Simulation summary

[PBEsol] Co₂HfSi₂ (space group No. 139) (remark: without LO-TO splitting): highest-frequency Γ mode without LO–TO splitting = 533 1/cm
[PBEsol] Mg3ZnS4 (space group R-3m): enthalpy of formation = -1.2 eV/atom
[LAK] Ga5As4Sb (space group R3m) (remark: doubtful: it includes the strain energy of another functional's geometry): enthalpy of formation = -0.4 eV/atom
[r2SCAN] Ge5SSe2Te2 (space group R3m), -1% biaxial strain in the (0001) plane: E_strain = 1.437 meV per atom, mean in-plane stress σ_∥ (positive = tensile) = -0.900 GPa
[HSE06] CsRb2K3TeS2Se3 (space group P1): calculated energy gap = 1.8 eV
[M05] SiN₂ (space group No. 205), -1% uniaxial strain parallel to [111]: calculated lowest direct bandgap = 7.974 eV
[PBEsol] Y₃Ag₂In (space group No. 123): mean atomic volume = 24 Å³ per atom
[r2SCAN] Mg3PI3 (space group Pm): mean radius of the first coordination shell around the iodine site = 2.861 angstrom
[PBEsol] ordered Si₀.₁₂₅Ge₀.₈₇₅O₂ (space group No. 1): static k value = 8
[PBEsol] Ca2Cu2AsSb (space group P-6m2), -2.4% biaxial strain in the (10-10) plane (remark: without LO-TO splitting): highest-frequency Γ mode without LO–TO splitting = 252 1/cm
[HSE06] Ca₄Zn (space group No. 87): near-Fermi-level density of states (DOS, window half-width ≈ 0.2 eV) = 0.910 states/eV per atom
[PBEsol] Ag₅Al (space group No. 123), +0.75% uniaxial strain parallel to [100]: mean atomic volume = 16 Å³ per atom
[r²SCAN+D3(BJ)] Na₂CsNbO₄ (space group No. 121), biaxially strained by -3% in the (001) plane: mean atomic volume = 17 Å³ per atom
[SOGGA] RbZn4P2Bi (space group R-3m): mean atomic volume = 22 Å³ per atom
[PBEsol] YFeAl₂ (space group No. 63): net spin moment = 0.2 μ_B/atom
[HSE06] LaZrCo₂Si₂ (space group No. 164): mean atomic volume = 17 Å³ per atom
[HSE06] AlHfZn (space group No. 107): calculated energy gap = 0.0 eV
[r2SCAN] Nb4TaTi3Si4 (space group C2/m): ρ = 7.012 g/cc, nearest-neighbor distance averaged over all atoms = 2.631 angstrom, lattice parameter along the a axis = 5.171 angstrom, unit-cell parameter b = 14.32 angstrom, cell length c = 5.172 angstrom, β (conventional cell) = 90.72 °
[PBEsol] Ag₃Ga (space group No. 221) (remark: without LO-TO splitting): highest-frequency Γ mode without LO–TO splitting = 171 1/cm
[EAM (force field)] Mo2PtAg (space group Pmm2): bulk elastic modulus = 139 GPa
[WC] BaLaHf2O5 (space group P4/mmm): near-Fermi-level density of states (DOS, window half-width ≈ 0.2 eV) = 0.198 states/eV per atom
[r2SCAN] CaY₂Pt₂Au (space group No. 107): lowest zone-center optical phonon frequency (negative if imaginary) = 39.89 1/cm
[MACE-MPA-0 (machine-learned potential)] TiNiCu₂ (space group No. 129): single-crystal elastic constant C44 = 57.58 GPa, polycrystalline Poisson's ratio ν (Hill average) = 0.380
[vdW-DF3-opt1] Si9C (space group R3m): near-Fermi-level density of states (DOS, window half-width ≈ 0.2 eV) = 0.056 states/eV per atom
[r2SCAN] SrAu2O2 (space group I41/amd): lowest zone-center optical phonon frequency (negative if imaginary) = -97.22 1/cm
[LDA] PbSn (space group No. 51): calculated energy gap = 0.0 eV
[PBEsol] TiZnAl (space group No. 187): near-Fermi-level density of states (DOS, window half-width ≈ 0.2 eV) = 0.454 states/eV per atom, average v_F = 3.515 10⁵ m/s, Voigt–Reuss–Hill shear modulus = 87.71 GPa, Young's modulus E in the Hill approximation = 211.2 GPa, single-crystal elastic constant C11 = 235.5 GPa, single-crystal elastic constant C12 = 74.01 GPa
[revM11] Ba₂LaNbO₆ (space group No. 87), +1.6% [100] uniaxial strain, lateral dimensions fixed: calculated energy gap = 10.2 eV
[PBEsol] MgScAu₂ (space group No. 194): lowest zone-center optical phonon frequency (negative if imaginary) = 49.00 1/cm, phonon-limited basal-plane resistivity at 300 K = 20.89 μΩ-cm, phonon-limited resistivity along the c axis at 300 K = 23.99 μΩ-cm, electron-phonon mass enhancement parameter λ = 0.345, electronic mean free path ℓ at 300 K = 6.292 nm
[HSE06] LiCa₂AgBr₆ (space group No. 146), +1.5% uniaxial strain parallel to [11̄00] (remark: without LO-TO splitting): highest-frequency Γ mode without LO–TO splitting = 218 1/cm
[HSE06] Mg₂Si₂Bi₃Sb (space group No. 5): mean atomic volume = 32 Å³ per atom
[HSE06] LuTaS4 (space group C2/c), +1% uniaxial strain along [001]: lowest zone-center optical phonon frequency (negative if imaginary) = 69.44 1/cm